Within r2SCAN+rVV10, monoclinic CeLaRb2Se4 (P2/m, monoclinic) is found to have a mean Bader basin volume V_Bader of Rb of 29.1 Å³, a mean Bader basin volume V_Bader of La of 22.4 Å³, a mean Bader basin volume V_Bader of Ce of 21.8 Å³ and a mean Bader basin volume V_Bader of Se of 41.0 Å³.
orthorhombic In2NiMg2 (Ibam, orthorhombic) was studied in r²SCAN, where its absolute value of eQV_zz/h at the nickel nucleus equals 6.98 MHz, its highest pure quadrupole resonance frequency of nickel equals 3.49 MHz, its principal EFG component Vzz at the In site equals -10.8 ×10²¹ V/m², its EFG asymmetry parameter η at the In site equals 0.37, its absolute value of eQV_zz/h at the indium nucleus equals 202 MHz and its highest pure quadrupole resonance frequency of indium equals 33.3 MHz.
Within r²SCAN, orthorhombic Ru3Ta2Hf (Cmmm, orthorhombic) is found to have a bare plasma frequency ωpl of 4.93 eV, an rms electron group velocity at EF of 4.35 ×10⁵ m/s, a resistivity–mean free path product (ρλ) of 9.84 ×10⁻¹⁶ Ω m², a smallest intraband plasma frequency of 4.17 eV, a Drude plasma energy (maximum over directions) of 5.27 eV and a product of resistivity and electron mean free path along the most favourable axis of 8.48 ×10⁻¹⁶ Ω m².
Li2CeYSe4 (P2/m) was studied in r²SCAN, where its hole effective mass along b equals 19 m0.
Within r²SCAN, triclinic PtRh7Cr4 (P-1, triclinic) is found to have a mean Bader basin volume V_Bader of Cr of 10.3 Å³, a mean Bader basin volume V_Bader of Rh of 15.3 Å³ and a mean Bader basin volume V_Bader of Pt of 16.5 Å³.
Within r2SCAN+U, monoclinic V4Mn2MgO12 (C2, monoclinic) is found to have a magnetization M of 0.00 Bohr magnetons per atom.
tetragonal FeK2CsH6 (I4/mmm, tetragonal) was studied in r²SCAN, where its absolute value of eQV_zz/h at the potassium nucleus equals 3.16 MHz, its highest pure quadrupole resonance frequency of potassium equals 1.58 MHz, its principal EFG component Vzz at the Fe site equals -13.0 ×10²¹ V/m² and its EFG asymmetry parameter η at the Fe site equals 0.00.
hexagonal MoSc6Sb2 (P-62m, hexagonal) was studied in r²SCAN, where its width of the energy range where the principal components of Re ε differ in sign equals 0.00 eV and its avg. Im ε_inter for λ from 800 to 2500 nm equals 30.
Within r²SCAN, monoclinic CuRbCl3 (C2/c, monoclinic) is found to have an elastic stiffness constant C46 of -0.4 GPa.
Within r²SCAN, orthorhombic Sn2Pd8Sb (Immm, orthorhombic) is found to have an unscreened free-carrier plasma energy ħω_p of 4.50 eV, a smallest principal Drude plasma energy ħω_p of 3.98 eV, a plasmonic quality factor −ε1/ε2 at 633 nm of 0.43, a percentage of solar radiation absorbed by an opaque slab of 36 %, a T_lum (film thickness 10 nm) of 29 % and a width of the energy range where the principal components of Re ε differ in sign of 0.00 eV.
Within r2SCAN+rVV10, Sn3SeS3 (P21/m) is found to have a reflectance at a wavelength of 450 nm of 39 %, a reflectance at a wavelength of 550 nm of 36 %, a reflectance at a wavelength of 633 nm of 35 % and a reflectance at a wavelength of 650 nm of 34 %.
monoclinic PtPd3Ni2 (C2/m, monoclinic) was studied in r²SCAN, where its shortest Ni–Ni distance equals 2.54 Å, its shortest Ni–Pt distance equals 2.54 Å and its shortest Ni–Pd distance equals 2.61 Å.
Within r²SCAN, tetragonal PtMg2LaSi (I4mm, tetragonal) is found to have a Fermi-level density of states of 0.36 per eV per atom.
K2NaCo(NO2)6 (Fm-3) was studied in r2SCAN+SOC, where its spin splitting of the valence band equals 0.00 meV, its VB spin-splitting coefficient α equals 0.00 eV Å, its CB spin splitting equals 0.00 meV and its coefficient α of the linear-in-k spin splitting in the conduction band equals 0.00 eV Å.
orthorhombic In4AuRhY2 (Amm2, orthorhombic) was studied in r²SCAN, where its small-sphere absorption in water over the 400–700 nm range equals 15 μm²/μm³ and its small-sphere absorption in water over the 700–1350 nm range equals 5.3 μm²/μm³.
Within r²SCAN, Ta2W5Mo (Pbam) is found to have a Fermi-level density of states of 0.36 per eV per atom.
Within r²SCAN, tetragonal Pd9Ti2Ge (P4/mmm, tetragonal) is found to have an ε2^inter(3 eV) of 23 and an ε2^inter(5 eV) of 6.6.
Within r2SCAN+rVV10, Na3Y3PaSe8 (R-3m) is found to have a maximum spin moment within an atomic sphere of 0.96 Bohr magnetons.
Within r²SCAN, monoclinic KAuSe2O8 (C2/m, monoclinic) is found to have an average QTAIM charge of K of 0.92 e, an average QTAIM charge of Au of 1.33 e, an average QTAIM charge of Se of 2.90 e and an average QTAIM charge of O of -1.01 e.
Within r²SCAN, monoclinic IrLa4Ge (P2_1/m, monoclinic) is found to have a magnetization of 0.047 T and a degree of spin polarisation at the Fermi energy of 8 %.
orthorhombic In6Mg6Ba (Immm, orthorhombic) was studied in r²SCAN, where its ε2^inter(0.5 eV) equals 129, its ε2^inter(0.75 eV) equals 84, its ε2^inter(1 eV) equals 55, its ε2^inter(1.25 eV) equals 42, its ε2^inter(1.5 eV) equals 34 and its ε2^inter(2 eV) equals 28.
tetragonal Ag2RbAsS4 (I-42m, tetragonal) was studied in r2SCAN+rVV10, where its per-atom electron population of the occupied As(4p) states equals 2.7, its per-atom electron population of the occupied S(3p) states equals 4.7 and its DOS-weighted average of E − E_VBM over occupied S 3p states equals -3.23 eV.
CaAu3Sb (P21/c) was studied in r²SCAN, where its Fermi-level density of states equals 0.33 per eV per atom.
Sc12PdIn3 (P4/mmm) was studied in r²SCAN, where its elastic stiffness constant C11 equals 98.2 GPa, its elastic stiffness constant C12 equals 43.9 GPa, its elastic stiffness constant C13 equals 58.5 GPa, its elastic stiffness constant C33 equals 93.8 GPa, its elastic stiffness constant C44 equals 45.9 GPa and its elastic stiffness constant C66 equals 46.4 GPa.